Within GGA-PBEsol, trigonal In6Ga4Al2As9N3 (P3m1) (remark: doubtful: the cell and its end members may not have kept one structure) is found to have a formation energy referenced to the P3m1 phases of In3Ga2AlAs6 and In3Ga2AlN6 of 211.7 meV per atom.